DFT results

At the PBEsol level, B substituting for N (next to 2 Hf and 4 Y) in Y4HfN5 (I4/m) (1 in 15) shows a substitution energy of 4.2 eV.
According to PBEsol, WIr₂Al₈ (#71) has a compression modulus of 159 GPa.
According to TASK, the In₃P₂As(100) surface (#31) (4.2 Å film) has an electron affinity (EA) of 2.9 eV.
At the N12 level, the TiSnS₄(001) surface (#14) (9.1 Å film) (remark: doubtful: it includes the strain energy of another functional's geometry) shows a γ_surf of -0.4 J m⁻².